Calculated properties

1. bare Co(0001) substrate, ordered monolayer of the thiol C4H10S (R-SH → RS* + ½ H2, R = butyl), 1-molecule cell, 4.76 molecules/nm²: r2SCAN+rVV10 on rev-vdW-DF2 geometries (remark: this kind of calculation missed its lab check; such changes were mostly too negative) ΔWF upon coating -1.97 eV